{"compound": "Y2AuSn", "space_group": "Amm2", "method": "r2SCAN, from the optical spectrum", "Drude plasma energy ħω_p [eV]": 2.84}
{"compound": "Mg2CdZn2Se5", "space_group": "Imm2", "system": "carriers: holes, per-atom: 0.05", "method": "GGA-PBEsol", "T_c at a hole doping level of 0.05 per atom [K]": 0.0, "anisotropic T_c at a doping of 0.05 holes per atom [K]": 0.0, "λ_ep (hole-doped, 0.05 h⁺/atom)": 0.20, "Allen–Dynes logarithmic average frequency (0.05 holes/atom) [meV]": 9.0}
{"compound": "chalcopyrite MgSiAs2", "space_group": "I-42d", "method": "r2SCAN+rVV10", "maximum directional lattice thermal conductivity at 300 K from the Boltzmann transport equation with r2SCAN [W m-1 K-1]": 19.88, "relative increase in κ_ph at T = 300 K with all elements monoisotopic (r²SCAN including dispersion forces) [%]": 1.12}
{"compound": "Sc4BS3", "space_group": "R-3m", "method": "r²SCAN", "volume [A^3/atom]": 17.2}
{"compound": "Al4SiC4", "space_group": "Pnma", "system": "temperature: 300", "method": "r2SCAN+rVV10", "maximum directional lattice thermal conductivity at 300 K from the Boltzmann transport equation with r2SCAN [W m-1 K-1]": 21.42, "direction-averaged phonon thermal conductivity of the isotopically pure crystal at 300 K from the Boltzmann transport equation with r2SCAN [W m-1 K-1]": 19.15, "4-phonon to total scattering rate ratio for heat-carrying modes (phonon BTE, r2SCAN, 300 K) [%]": 5.0, "MFP below which phonons contribute 50% of κ_lat at 300 K (r²SCAN, BTE) [nm]": 66.8, "lattice thermal conductivity along the a axis at 300 K from the Boltzmann transport equation with r2SCAN [W m-1 K-1]": 18.73, "r2SCAN lattice thermal conductivity κ_L in the b direction at 300 K from the phonon Boltzmann equation [W m-1 K-1]": 21.42}
{"compound": "CaMnSb2", "space_group": "P4/nmm", "method": "r2SCAN+DMFT at 600 K with a fixed double counting, paramagnetic, with an assumed rate for phonons", "remark": "with mostly assumed scattering", "DMFT-calculated specific electrical resistance at 600 K [micro-ohm cm]": 43, "S (DMFT, 600 K) [uV/K]": 0.1}
{"compound": "Zn2TeS", "space_group": "R3m", "method": "AMSET without the carriers' screening of phonons (r2SCAN's bands fitted to HSE06's, with spin-orbit coupling)", "Fröhlich scattering fraction for electrons in the impurity-free crystal at 900 K [%]": 95, "best-to-worst-axis S²σ ratio at 900 K from AMSET, at the electron concentration that maximizes the best-axis S²σ": 1.2, "n-type PF_max at 900 K (AMSET, best axis) [μW/(cm K²)]": 5.8, "electrical conductivity at an electron concentration of 10¹⁹ cm⁻³ and 900 K (AMSET) [S/cm]": 78, "μ_e (n = 10¹⁹ cm⁻³, 900 K, AMSET) [cm²/Vs]": 48}
{"compound": "L21 Pd2ZrIn(331) surface", "method": "r²SCAN", "surface energy [J m⁻²]": 1.54}